{"compound": "C interstitial near the nitrided SiO2/4H-SiC interface on the polar faces", "system": "0.6 Å into the amorphous SiO2 from interface 2, the C face, (000-1), of 4H-SiC against nitrided SiO2, bonded to 1 C + 3 Si at charge +2, bonded to 1 C + 2 Si at charge -4", "method": "r²SCAN", "remark": "one site in one model; one charge is only metastable; includes a wider rearrangement of the stack; its rebonding leaves an atom further out short of a bond; the defect moves or rebonds away from this site; the same calculation in HSE06 missed its lab check", "(-1/-2) charge transition level above the VBM of 4H-SiC [eV]": 3.01}